{"compound": "low-density amorphous InGaZnO4 (4.75 g/cm³)", "system": "In atom (bonded to 6 O; 2.81 Å from the defect) at interstitial H (charge -1; as a hydroxyl; nearest metals Zn at 2.4 Å, In at 2.7 Å, In at 2.8 Å, Zn at 2.9 Å and In at 2.9 Å)", "method": "LAK on r2SCAN geometries", "remark": "such values missed their lab check, which had only other elements; a learned potential made the glass; metals trap two of the electrons, and in HSE06 such forms are almost never as stable as charge +1; includes a lasting rearrangement of the glass", "quadrupole coupling C_Q of ¹¹⁵In [MHz]": 44}
{"compound": "the reaction SiCl2N(CH3)2* → SiClN(CH3)2* + Cl* on Ni-terminated δ-Ni2Si(100) (axes b < a < c)", "method": "rev-vdW-DF2", "remark": "this method missed its lab check", "activation barrier from the adsorbed reactant [eV]": 0.20}
{"compound": "gas-phase CH3CO fragmentation yielding CO and CH3", "system": "parent molecule: acetyl radical", "method": "PBE0-D3(BJ)//ωB97X-D3(BJ)", "remark": "not checked against measurements", "bond dissociation energy at 0 K [eV]": 0.77}
{"compound": "gas-phase reaction WO(OiPr)4 → W(O)H(OiPr)3 + Me2CO", "method": "PBE0-D3(BJ)", "remark": "not checked against measurements", "activation enthalpy at 298 K (one step) [kJ/mol]": 180.3, "activation entropy at 298 K and 1 bar (one step) [J/(mol K)]": -8}
{"compound": "wurtzite AlN co-doped with Mg (6.25% of cation sites) and W (2.08% of cation sites)", "system": "zero pressure, one Al44Mg3WN48 SQS", "method": "r2SCAN+rVV10", "mean Born effective charge of Al (perpendicular to c) [e]": 2.56, "mean Born effective charge of Al (along c) [e]": 2.71, "mean Born effective charge of Mg (perpendicular to c) [e]": 1.79, "mean Born effective charge of Mg (along c) [e]": 2.02, "mean Born effective charge of W (perpendicular to c) [e]": 3.37, "mean Born effective charge of W (along c) [e]": 4.51}
{"compound": "polar orthorhombic (Pca21) HfO2 with Al on 6.25% of the cation sites, Sc on 6.25% of the cation sites and compensating vacancies on 3.12% of the O sites", "system": "stress-free, one quasi-random Hf28Al2Sc2O62 cell, uniform polarization reversal with oxygen crossing the cation planes, through Pbcm", "method": "r2SCAN", "remark": "not checked against measurements", "switching barrier [meV per formula unit]": 188.4, "energy of the reversed state relative to the start, with the dopants left in place [meV per formula unit]": 31.5, "spontaneous polarization (half the charge switched along c) [μC/cm²]": 77.6}
{"compound": "BuPO3H2 adsorbed on Si0.5Ge0.5(100)-(2×1), with one H on each dimer atom", "system": "molecularly adsorbed at 0.41 per nm²", "method": "r2SCAN+rVV10", "remark": "one random arrangement of the alloy; at best metastable, as a reacted form is lower in r2SCAN+rVV10", "net Bader charge on the adsorbate [e]": -0.05, "vacuum level shift on adsorption [eV]": -0.15}
{"compound": "amorphous MoO3 with 4.1 OH per nm² (a model of molybdenum's native oxide) versus methylated amorphous SiO2 (a model of SiOCH), with 2.8 Si-CH3 and 1.4 OH per nm²", "system": "initial uptake of bis(ethylcyclopentadienyl)ruthenium with no inhibitor, precursor pressure of 10 Pa", "method": "transition-state theory on rev-vdW-DF2//r2SCAN+rVV10 (no better than guessing on published processes)", "remark": "this method missed its lab check on sticking probabilities; first steps on ideal surfaces, not a film's selectivity; one patch of a glass that a learned potential made; the slab may have a lower form; this approach missed its lab check on selectivity; uptake on SiOCH may be too high", "log10 of the uptake rate on oxidised Mo over that on SiOCH (250 °C)": 11.4, "log10 of the uptake rate on oxidised Mo over that on SiOCH (350 °C)": 8.9}
{"compound": "Ru", "space_group": "P63/mmc", "system": "In on Ru's site at the top of the slip by 1/3[1-100] on (0001)", "method": "PBEsol on r2SCAN geometries", "remark": "not checked against measurements; the reference site may not be converged", "segregation energy (on the site nearest the fault plane, negative if bound) [eV]": -0.843}
{"compound": "interstitial O2 in amorphous In-Ga-O (In:Ga = 3:1)", "system": "void-adjacent site where it sits as triplet O2 in charge state 0, neither O bonded to a metal", "method": "HSE06", "remark": "a learned potential made the glass; not checked against measurements, and a related check on crystals missed; one site in one model", "transition level below conduction band (0/-2) [eV]": 0.36, "transition level below conduction band (0/-1) [eV]": 0.62, "transition level below conduction band (-1/-2) [eV]": 0.10}
{"compound": "NH3⁺ + Al + 2e⁻ fragmentation channel of gas-phase Al(NH3) under electron ionization", "method": "r2SCAN-D4//ωB97X-D3(BJ)", "remark": "not checked against measurements; a structure keeps a stray imaginary mode", "thermochemical threshold energy at 0 K [eV]": 10.49}
{"compound": "TiSi2", "space_group": "Fddd", "system": "H migration by the interstitial mechanism, no tunneling, with a the shortest axis and c the longest, in the fastest direction, along [010]", "method": "RPBE + harmonic transition-state theory on rescaled r2SCAN geometries and vibrations", "remark": "not checked against measurements", "log10 of the diffusivity in m²/s (100 °C)": -11.5, "log10 of the diffusivity in m²/s (400 °C)": -9.1, "log10 of the diffusivity in m²/s (800 °C)": -8.0, "activation energy of diffusion (Arrhenius slope at 400 °C) [eV]": 0.42, "log10 of the diffusion prefactor D0 in m²/s (400 °C)": -6.0}